Calculated properties

Calculations on antifluorite sodium sulfide (No. 225) (+3% biaxial strain in the (110) plane, other dimensions held) with PBEsol yield an average nearest-neighbour interatomic distance of 2.848 Å, a minimum first-shell distance around S of 2.848 Å and a distance from S to its farthest first-shell neighbor of 2.891 Å.

Calculations on vanadium diboride (VB$_2$) (No. 191) (on the lattice of TaB2) with PBEsol yield an average nearest-neighbour interatomic distance of 1.995 Å and a ⟨d$_{NN}$⟩ (V site, 12-fold coordination) of 2.423 Å.

Calculations on titanium trialuminide (TiAl$_3$) (No. 65) (on the lattice of CuAl3) with PBEsol yield an average nearest-neighbour interatomic distance of 2.721 Å and a ⟨d$_{NN}$⟩ (Ti site, 12-fold coordination) of 2.750 Å.

With PBEsol, we obtain for Ca$_2$Pd$_2$Mg (No. 71) (on the lattice of Ca2Pd2Ag) an average nearest-neighbour interatomic distance of 2.778 Å and a ⟨d$_{NN}$⟩ (Mg site, 4-fold coordination) of 2.686 Å.

Calculations on zinc-blende BP (F-43m) (+2.4% biaxial strain in the (001) plane, other dimensions held) with PBEsol yield an average nearest-neighbour interatomic distance of 1.990 Å, a minimum first-shell distance around B of 1.990 Å and a distance from B to its farthest first-shell neighbor of 1.990 Å.

With PBEsol, we obtain for C15 Au$_2$Na (on the lattice of Au2Pb) an average nearest-neighbour interatomic distance of 2.973 Å and a ⟨d$_{NN}$⟩ (Na site, 16-fold coordination) of 3.333 Å.

With PBEsol, we obtain for scheelite-type BaWO4 (I41/a) an average nearest-neighbour interatomic distance of 1.948 Å, a lattice parameter along the a axis of 5.613 Å, a unit-cell parameter c of 12.53 Å and a ⟨d$_{NN}$⟩ (Ba site, 8-fold coordination) of 2.732 Å. When it is measured, a = 5.612, c = 12.706 Å (scheelite).

With PBEsol, we obtain for NbMoCSi (P3m1) (on the lattice of WMoCSi) an average nearest-neighbour interatomic distance of 2.255 Å and a ⟨d$_{NN}$⟩ (Nb site, 3-fold coordination) of 2.228 Å.